First-principles data

r2SCAN+rVV10 predicts that the (210) zinc-blende LiBr surface has a surface formation energy of 0.37 J m⁻².
r²SCAN gives the (100) cubic CuGe<sub>4</sub>Te<sub>4</sub> surface (space group #215) (remark: perhaps lowered by a distortion) a surface formation energy of 0.20 J m⁻².
r2SCAN+rVV10 predicts that the (100) orthorhombic Al<sub>7</sub>As<sub>4</sub>PS<sub>3</sub> surface (space group #26) has a surface formation energy of 0.77 J m⁻².
r²SCAN gives the (103) surface of NdNi2Ge2 (space group I4/mmm) (no spin) a surface formation energy of 1.18 J m⁻².